Crystal & Case & Theory & Remark & Result \\
\hline
substitutional carbon (C_O) near the interface in an amorphous SiO2-on-InGaZnO4 stack, both layers amorphous & 1.7 Å deep in a-InGaZnO4, measured from interface 1 & DFT (r2SCAN) & one site in one model; one charge is only metastable; the glass itself may hold the carrier; the same calculation in HSE06 missed its lab check & transition level above valence band of amorphous InGaZnO4 (0/-1) 1.74 eV; transition level above valence band of amorphous InGaZnO4 (-1/-2) 2.25 eV \\
substitutional nitrogen (N_O) near the interface in an amorphous Al2O3-on-InGaZnO4 stack, both layers amorphous & 6.6 Å deep in a-InGaZnO4, measured from interface 2 & DFT (r2SCAN) & one site in one model; the glass itself may hold the carrier; includes a wider rearrangement of the stack; an unsure charge correction; the same calculation in HSE06 missed its lab check & transition level above valence band of amorphous InGaZnO4 (+5/-1) 1.07 eV \\
W_Ga + H near the interface of amorphous HfO2 on amorphous InGaZnO4 & 1.4 Å deep in a-InGaZnO4, measured from interface 1 & DFT (r2SCAN) & one site in one model; one charge is only metastable; includes a wider rearrangement of the stack; not checked against measurements & transition level above valence band of amorphous InGaZnO4 (+2/+1) 3.24 eV \\